First-principles data

Task: estimate the DFT (PBEsol) result for CaF2-type nickel disilicide (-1% uniaxial strain along [110]).
Answer: density of states within about 0.2 eV of the Fermi level 0.297 states/eV per atom, mean Fermi velocity 6.569 10⁵ m/s, energy relative to the unstrained cell 0.527 meV/atom and uniaxial stress, positive in tension -1.467 GPa

Q: What does DFT (PBE) give for rocksalt chromium(III) nitride (remark: not the ground state)?
A: The net magnetic moment is 1.32 μB/atom.